## EuIrAl4Si2 (space group P4/mmm)
r²SCAN+U results
mean spins with what they induce (Eu): 6.97 μB

## Ca₂FeB₂O₆ (space group P1̄)
r²SCAN+U results
mean spins with what they induce (Fe): 4 μB